Simulation summary

As dangling bond (backed by one Al, one Ga and one In) with added OH near the interface of Al2O3 on As-terminated In0.5Ga0.5As(001), within In₀.₅Ga₀.₅As at 0.8 Å from interface 2, formed by Al₂O₃ and the lower In₀.₅Ga₀.₅As(001) surface terminated by arsenic
functional: r2SCAN meta-GGA
remark: one site in one model; a lower structure may be missing; the passivant doesn't stay bonded at the defect; the defect moves or rebonds away from this site; the same calculation in HSE06 missed its lab check
Fermi level position above the In₀.₅Ga₀.₅As VBM where the stable charge state changes between -1 and -2: 0.19 eV